First-principles data

Calculations on an O atom (bonded to 4 In at 2.12 to 2.25 Å) in In-Ga-Zn oxide (amorphous, 3:1:1 metal atomic ratio) (quenched structure 3, no defects) with HSE06 on r²SCAN geometries (remark: such values missed their lab check; a learned potential made the glass) yield an oxygen-17 quadrupolar coupling C_Q of -2.01 MHz.
With LAK on r²SCAN geometries, we obtain for an O atom (bonded to 2 Ga and 1 Zn; 2.85 Å from the defect) at interstitial H (charge -1; as a hydroxyl; nearest metals Ga at 2.6 Å, Zn at 2.7 Å, Ga at 3.1 Å, Ga at 3.2 Å and Ga at 3.3 Å) in amorphous Ga-Zn mixed oxide with a molar Ga-to-Zn ratio of 5:1 (remark: such values missed their lab check; a learned potential made the glass; metals trap two of the electrons, and in HSE06 such forms are almost never as stable as charge +1; includes a lasting rearrangement of the glass) an oxygen-17 quadrupolar coupling C_Q of 6.24 MHz.
With LAK on r²SCAN geometries, we obtain for an O atom (bonded to 1 In and 2 Ga; 3.12 Å from the defect) at an O vacancy (charge 0; the missing O was bonded to 1 In, 1 Ga and 2 Zn; nearest metals Ga at 1.7 Å, Zn at 1.8 Å, Zn at 2.3 Å, In at 2.4 Å and Zn at 3.2 Å) in amorphous InGaZnO4 (remark: such values missed their lab check; a learned potential made the glass) an oxygen-17 quadrupolar coupling C_Q of 5.69 MHz.
Calculations on an O atom (bonded to 1 In, 1 Ga and 1 Zn; 3.88 Å from the defect) at interstitial H (charge -1; as H on metal; nearest metals Zn at 1.7 Å, In at 1.9 Å, Zn at 3.2 Å, Ga at 3.3 Å and Ga at 3.3 Å) in In-Ga-Zn oxide (amorphous, 1:1:2 metal atomic ratio) with HSE06 on r²SCAN geometries (remark: such values missed their lab check; a learned potential made the glass; usually not the lowest form at this charge) yield an oxygen-17 quadrupolar coupling C_Q of 5.64 MHz.
Calculations on an O atom (bonded to 2 In and 2 Zn; 2.75 Å from the defect) at interstitial H (charge +1; as a hydroxyl; nearest metals Zn at 2.1 Å, Zn at 2.4 Å, In at 2.6 Å, In at 2.7 Å and Zn at 2.7 Å) in amorphous In-Zn oxide (In:Zn = 1:3) with HSE06 on r²SCAN geometries (remark: such values missed their lab check; a learned potential made the glass; includes a lasting rearrangement of the glass) yield an oxygen-17 quadrupolar coupling C_Q of 2.54 MHz.
Calculations on an O atom (bonded to 2 In and 2 Ga at 1.86 to 2.24 Å) in In-Ga-Zn oxide (amorphous, 2:1:1 metal atomic ratio) (quenched structure 1, no defects) with HSE06 on r²SCAN geometries (remark: such values missed their lab check; a learned potential made the glass) yield an oxygen-17 quadrupolar coupling C_Q of 2.98 MHz.
With LAK on r²SCAN geometries, we obtain for an O atom (bonded to 3 In; 1.95 Å from the defect) at interstitial H (charge +1; as a hydroxyl; nearest metals In at 2.7 Å, In at 2.7 Å, In at 2.8 Å, In at 3.0 Å and In at 3.1 Å) in In-Ga-Zn oxide (amorphous, 4:1:1 metal atomic ratio) (remark: such values missed their lab check; a learned potential made the glass; the structure isn't a minimum in HSE06; includes a lasting rearrangement of the glass) an oxygen-17 quadrupolar coupling C_Q of 4.06 MHz.
Calculations on an O atom (bonded to 3 Ga at 1.84 to 1.94 Å) in In-Ga-Zn oxide (amorphous, 1:3:2 metal atomic ratio) (quenched structure 3, no defects) with LAK on r²SCAN geometries (remark: such values missed their lab check; a learned potential made the glass) yield an oxygen-17 quadrupolar coupling C_Q of 4.08 MHz.
With HSE06 on r²SCAN geometries, we obtain for an O atom (of a hydroxyl; neighbours Ga at 1.97 Å (which has 4 O), Zn at 2.09 Å (4 O), In at 2.52 Å (4 O); H at 0.999 Å; 1.0 Å from the defect) at interstitial H (charge -1; as a hydroxyl; nearest metals Ga at 2.4 Å, Zn at 2.6 Å, In at 2.7 Å, In at 2.7 Å and Zn at 3.0 Å) in In-Ga-Zn oxide (amorphous, 1:3:6 metal atomic ratio) (remark: such values missed their lab check; a learned potential made the glass; metals trap two of the electrons, and in HSE06 such forms are almost never as stable as charge +1; the sign means little, as η is near 1) an oxygen-17 quadrupolar coupling C_Q of 4.39 MHz and an EFG tensor asymmetry of 0.92.
Calculations on an O atom (bonded to 3 In and 1 Zn at 1.94 to 2.21 Å) in amorphous In-Zn oxide (In:Zn = 1:1) (defect-free, quenched sample 4) with LAK on r²SCAN geometries (remark: such values missed their lab check; a learned potential made the glass) yield an oxygen-17 quadrupolar coupling C_Q of -2.29 MHz.
With LAK on r²SCAN geometries, we obtain for an O atom (bonded to 1 In and 2 Ga at 1.86 to 2.25 Å) in amorphous In-Ga mixed oxide with a molar In-to-Ga ratio of 3:1 (quenched structure 2, no defects) (remark: such values missed their lab check; a learned potential made the glass) an oxygen-17 quadrupolar coupling C_Q of 3.94 MHz.
With HSE06 on r²SCAN geometries, we obtain for an O atom (bonded to 3 Ga; 3.60 Å from the defect) at interstitial H (charge +1; as a hydroxyl; nearest metals Ga at 2.2 Å, Ga at 2.3 Å, Ga at 2.6 Å, Ga at 2.8 Å and Ga at 3.4 Å) in amorphous Ga-Zn mixed oxide with a molar Ga-to-Zn ratio of 2:1 (remark: such values missed their lab check; a learned potential made the glass) an oxygen-17 quadrupolar coupling C_Q of 4.83 MHz.
Calculations on an O atom (bonded to 3 Zn; to 1 In and 3 Zn without the defect; 3.00 Å from the defect) at an O vacancy holding one H (charge -1; as H on metal; the missing O was bonded to 1 In and 2 Zn; nearest metals Zn at 1.8 Å, Zn at 2.0 Å, In at 2.2 Å, In at 3.2 Å and Zn at 3.3 Å) in amorphous In-Zn mixed oxide with a molar In-to-Zn ratio of 1:2 with r2SCAN (remark: such values missed their lab check; a learned potential made the glass; it may ionize in a larger cell; metals trap two of the electrons, and in HSE06 such forms are almost never as stable as charge +1) yield an oxygen-17 quadrupolar coupling C_Q of 3.91 MHz and an EFG tensor asymmetry of 0.24.
Calculations on an O atom (bonded to 1 In and 2 Ga; 2.41 Å from the defect) at interstitial H (charge -1; as H on metal; nearest metals In at 1.7 Å, In at 2.1 Å, Zn at 2.9 Å, Ga at 3.0 Å and In at 3.1 Å) in amorphous In-Ga-Zn oxide (In:Ga:Zn = 4:2:3) with LAK on r²SCAN geometries (remark: such values missed their lab check; a learned potential made the glass; usually not the lowest form at this charge) yield an oxygen-17 quadrupolar coupling C_Q of 4.12 MHz.
Calculations on an O atom (bonded to 1 In, 1 Ga and 2 Zn; 3.00 Å from the defect) at an O vacancy (charge 0; the missing O was bonded to 2 In, 1 Ga and 1 Zn; nearest metals Ga at 1.7 Å, In at 2.1 Å, In at 2.4 Å, Zn at 2.7 Å and Zn at 2.9 Å) in In-Ga-Zn oxide (amorphous, 2:1:3 metal atomic ratio) with LAK on r²SCAN geometries (remark: such values missed their lab check; a learned potential made the glass; it may ionize in a larger cell) yield an oxygen-17 quadrupolar coupling C_Q of -1.61 MHz.
With LAK on r²SCAN geometries, we obtain for an O atom (bonded to 2 In and 2 Zn; 3.54 Å from the defect) at interstitial H (charge -1; as H on metal; nearest metals In at 1.8 Å, Zn at 1.9 Å, In at 2.3 Å, Ga at 2.5 Å and Zn at 3.4 Å) in In-Ga-Zn oxide (amorphous, 5:1:3 metal atomic ratio) (remark: such values missed their lab check; a learned potential made the glass; usually not the lowest form at this charge; the sign means little, as η is near 1) an oxygen-17 quadrupolar coupling C_Q of 2.20 MHz.